| Formula | Space group | Method | Result |
|---|---|---|---|
| La5CS4 | I4/m, #87 | r2SCAN | unscreened intraband plasma energy 4.45 eV; minimum unscreened plasma energy over polarizations 4.29 eV; ħω of the lowest plasmon 11.81 eV; solar absorptance of an opaque sample 56 %; light transmittance τv of a 10 nm layer 72 %; hyperbolic bandwidth 0.00 eV |
| PdPt6Zn | P4/mmm, #123 | r2SCAN | unscreened intraband plasma energy 5.78 eV; minimum unscreened plasma energy over polarizations 5.29 eV; −ε1/ε2 at 633 nm 0.96; solar absorptance of an opaque sample 24 %; light transmittance τv of a 10 nm layer 20 %; hyperbolic bandwidth 0.00 eV |
| monoclinic Pt3Si | - | r2SCAN | unscreened intraband plasma energy 2.38 eV; minimum unscreened plasma energy over polarizations 2.03 eV; ħω of the lowest plasmon 18.81 eV; solar absorptance of an opaque sample 43 %; light transmittance τv of a 10 nm layer 18 %; hyperbolic bandwidth 0.00 eV |
| Mg4Bi | I4/m, #87 | r2SCAN | unscreened intraband plasma energy 6.14 eV; ħω of the lowest plasmon 11.73 eV; −ε1/ε2 at 633 nm 0.89; solar absorptance of an opaque sample 23 %; light transmittance τv of a 10 nm layer 16 %; hyperbolic bandwidth 0.00 eV |
| La6RuIr | R-3 | r2SCAN | unscreened intraband plasma energy 2.42 eV; minimum unscreened plasma energy over polarizations 2.37 eV; ħω of the lowest plasmon 10.23 eV; −ε1/ε2 at 633 nm 0.24; solar absorptance of an opaque sample 42 %; light transmittance τv of a 10 nm layer 29 % |
| Sc5CSe5 | C2/m, #12 | r2SCAN | unscreened intraband plasma energy 2.63 eV; minimum unscreened plasma energy over polarizations 2.34 eV; ħω of the lowest plasmon 1.01 eV; energy width of the transparent range above the plasmon 0.65 eV; solar absorptance of an opaque sample 69 %; light transmittance τv of a 10 nm layer 52 % |
| Y2TiPt3Al4 | P-4m2, #115 | r2SCAN | unscreened intraband plasma energy 3.98 eV; minimum unscreened plasma energy over polarizations 2.83 eV; ħω of the lowest plasmon 15.38 eV; −ε1/ε2 at 633 nm 0.32; solar absorptance of an opaque sample 39 %; light transmittance τv of a 10 nm layer 31 % |
| ZrCuP | P-6m2 | r2SCAN | unscreened intraband plasma energy 2.13 eV; ħω of the lowest plasmon 18.39 eV; solar absorptance of an opaque sample 46 %; light transmittance τv of a 10 nm layer 25 %; hyperbolic bandwidth 0.00 eV; ⟨ε2^inter⟩ (800–2500 nm) 38 |
| Ta5Nb4Pd | P4/mmm, #123 | r2SCAN | unscreened intraband plasma energy 5.83 eV; minimum unscreened plasma energy over polarizations 4.49 eV; ħω of the lowest plasmon 13.66 eV; −ε1/ε2 at 633 nm 0.41; solar absorptance of an opaque sample 32 %; light transmittance τv of a 10 nm layer 26 % |
| Sc5Ni4Ga | P4/mmm | r2SCAN | unscreened intraband plasma energy 5.18 eV; minimum unscreened plasma energy over polarizations 4.44 eV; ħω of the lowest plasmon 13.66 eV; solar absorptance of an opaque sample 44 %; light transmittance τv of a 10 nm layer 39 %; hyperbolic bandwidth 0.00 eV |
| LaMgPt2Si2 | P-3m1, #164 | r2SCAN | unscreened intraband plasma energy 5.12 eV; minimum unscreened plasma energy over polarizations 3.38 eV; ħω of the lowest plasmon 15.05 eV; solar absorptance of an opaque sample 44 %; light transmittance τv of a 10 nm layer 36 %; hyperbolic bandwidth 0.00 eV |
| Ti2AuB2 | Cmmm, #65 | r2SCAN | unscreened intraband plasma energy 4.15 eV; minimum unscreened plasma energy over polarizations 3.70 eV; ħω of the lowest plasmon 18.31 eV; solar absorptance of an opaque sample 47 %; light transmittance τv of a 10 nm layer 25 %; hyperbolic bandwidth 0.00 eV |